Calculated properties

Q: What does GFN1-xTB (tight binding) give for rock-salt silver(I) chloride (Fm3̄m) (+1.5% uniaxial deformation along [110], cell otherwise fixed) (remark: doubtful)?
A: The directional harmonic mean hole mass ⟨1/mh*⟩⁻¹ is 0.976 m₀.

Q: What does PBE give for magnesium selenide (MgSe) (P6₃mc)?
A: The directional harmonic mean hole mass ⟨1/mh*⟩⁻¹ is 0.563 m₀.

Q: What does LDA+U give for Hf₃PtS₈ (P2/m)?
A: The directional harmonic mean hole mass ⟨1/mh*⟩⁻¹ is 0.571 m₀.

Task: estimate the r2SCAN result for ordered CsCaCl₁.₅Br₁.₅ (Pmm2) (remark: doubtful).
Answer: directional harmonic mean hole mass ⟨1/mh*⟩⁻¹ 1.465 m₀

Task: estimate the PBEsol result for B₆Sb (R3̄m).
Answer: directional harmonic mean hole mass ⟨1/mh*⟩⁻¹ 0.517 m₀, modulus of rigidity (Hill average) 136.6 GPa, VRH-averaged elastic modulus E 322.0 GPa, elastic tensor component C11 386.3 GPa and elastic tensor component C12 117.4 GPa

Task: estimate the rev-vdW-DF2 result for cubic rubidium telluride (remark: doubtful).
Answer: directional harmonic mean hole mass ⟨1/mh*⟩⁻¹ 2.188 m₀

Q: What does PW91 give for ordered K₀.₅Na₀.₅H₂N (Pm) (pressurized to 3 GPa) (remark: doubtful)?
A: The directional harmonic mean hole mass ⟨1/mh*⟩⁻¹ is 1.097 m₀.

Task: estimate the revPBE result for CdZnS2 (P3m1) (+1.2% biaxial strain in the (10-10) plane).
Answer: directional harmonic mean hole mass ⟨1/mh*⟩⁻¹ 0.522 m₀, E_strained − E_unstrained 1.917 meV per atom and average in-plane stress (tensile positive) 1.064 GPa